Calculated properties

Q: What does PBE give for Cs2LaTa2O8 (P4/mmm)?
A: The cell volume per atom is 18.2 A^3/atom.